formula & symmetry & case & theory & remark & result \\
\hline
bixbyite indium(III) oxide & Ia$\bar{3}$, #206 & silicon–aluminum complex (Si$_{\mathrm{In}}$–Al$_{\mathrm{In}}$), charge state +1, C1 symmetry & r²SCAN & the structure may be metastable in r2SCAN; the defect has a further local mode, which wasn't calculated & average Si–O bond length over 4 bonds to the defect Si 1.687 Å; average Al–O bond length over 2 bonds to the defect Al 1.846 Å; net μ$_{spin}$ 0 μ_B \\
otherwise clean Si$_{0.5}$Ge$_{0.5}$(001)(2×1) of an unrelaxed epilayer lattice-locked to silicon, −2.0% biaxial strain & - & reaction AlCl2* → AlCl* + Cl* (decomposition of an adsorbed fragment; the group's Cl moves to a surface Si atom that is two bonds from its site, and its Al atom bonds to a surface Si atom that is bonded to its site) at the two atoms of one dimer (Si-AlCl2 and Si-Cl), surface supercell of 2.36 nm² & RPBE//r2SCAN+rVV10 & not checked against measurements; one random arrangement of the alloy; the surface rearranged as it relaxed & E$_{rxn}$ 0.03 eV; energy of reaction to the product, lowest-energy site found -0.11 eV \\
5-atom Mn nanocluster on Ru(0001) with O occupying 25% of the hcp hollows in a (2×2) superstructure & - & lowest total energy among the structures sampled, no cluster-surface reaction & PBEsol & the same calculation in r2SCAN+rVV10 missed its lab check; a larger cell may hold a lower, longer shape; rests on an intact structure that is metastable against reacting with the surface & binding energy per atom relative to isolated adatoms (positive = bound) 0.38 eV; dissociation energy for loss of one atom as an isolated adatom 0.32 eV; E$_{b}$/n relative to isolated gas-phase atoms (positive = bound) 3.87 eV; binding energy relative to separate adsorbed clusters of 3 and 2 atoms (positive if bound) 0.42 eV \\
trimethylgallium adsorbed on clean GaSb(110) & - & not dissociated, surface concentration 0.63E14 cm-2 & rev-vdW-DF2//r2SCAN+rVV10 & the same calculation in r2SCAN+rVV10 missed its lab check; at best metastable, as a reacted form is lower in r2SCAN+rVV10 & binding energy to the surface (negative if bound) -0.68 eV \\